HSE predicts that boron incorporated on the carbon sublattice neighboring germanium incorporated on the silicon sublattice in 4H-silicon carbide has a pair binding energy (B_C^1+ + Ge_Si^0 -> (B_C–Ge_Si)^1+, positive means attraction) of 0.19 eV, a pair binding energy (B_C^0 + Ge_Si^0 -> (B_C–Ge_Si)^0, positive means attraction) of 0.18 eV and a pair binding energy (B_C^1- + Ge_Si^0 -> (B_C–Ge_Si)^1-, positive means attraction) of 0.16 eV.

HSE predicts that fluorine incorporated on the oxygen sublattice neighboring a hafnium vacancy in monoclinic hafnia (P2_1/c) (remark: the host may rearrange around F_O–v_Hf(0); the host may rearrange around v_Hf(-1)) has a pair binding energy (F_O^1+ + V_Hf^1- -> (F_O–V_Hf)^0, positive means attraction) of 1.05 eV.